First-principles data

Task: estimate the HSE06 on r²SCAN geometries result for an In atom (bonded to 5 O; to 4 O without the defect; 2.84 Å from the defect) at interstitial H (charge +1; as a hydroxyl; nearest metals Ga at 2.5 Å, Ga at 2.7 Å, In at 2.8 Å, Ga at 3.3 Å and Ga at 3.9 Å) in amorphous InGaZnO4 of low density (4.75 g/cm³) (remark: such values missed their lab check, which had only other elements; a learned potential made the glass; includes a lasting rearrangement of the glass).
Answer: ¹¹⁵In NQCC (C_Q) 161 MHz